DFT results

Task: estimate the DD-RSH-CAM result for Gd incorporated on the Bi sublattice in rhombohedral bismuth telluride.
Answer: distance from the Gd atom to its nearest neighbour, Te (charge 0) 3.12 Å and displacement of the Gd atom from the lattice site (charge 0) 0.15 Å